Computed values

- In3GaO6 (R3): MACE-MPA-0 (machine-learned potential) formation energy per atom -1.77 eV per atom